Simulation summary

r²SCAN predicts that RbBC₄N₄ (rubidium tetracyanoborate) in No. 88 has a density of 1.80 g/cm³, an energy above competing phases of 393 meV/atom and a cohesive energy of 5.69 eV/atom. In experiments on RbBC4N4 (I41/a), the density is 1.764 g/cm³ (tetragonal, calculated from X-ray cell).
r²SCANh predicts that MgLi₂S₂ in No. 164 has a calculated band gap of 4.79 eV.
r²SCAN+rVV10 predicts that Pb₄GeTe₅ in No. 166 has a volume of 32.5 Å³ per atom.
r²SCAN+U predicts that CrCo₃LiO₅ in No. 5 has a volume of 9.3 Å³ per atom.